Computed values

Task: estimate the HISS result for an O vacancy with added F near the interface of Al2O3 on In0.5Ga0.5As(001) terminated by As (1.8 Å into amorphous Al2O3 from interface 1, the upper As-terminated In0.5Ga0.5As(001) face against Al2O3) (remark: one site in one model; a metastable level in HSE06; the glass itself may hold the carrier; the same calculation in HSE06 missed its lab check).
Answer: thermodynamic charge transition level ε(+1/0) referenced to the In0.5Ga0.5As valence band maximum 0.76 eV